- A15 Zr3Au (space group Pm-3n), (110) biaxial strain, ε = -3%: PET-OMat-S (machine-learned potential) E_strain 23.74 meV per atom, half-trace of the in-plane stress tensor (compression negative) -6.249 GPa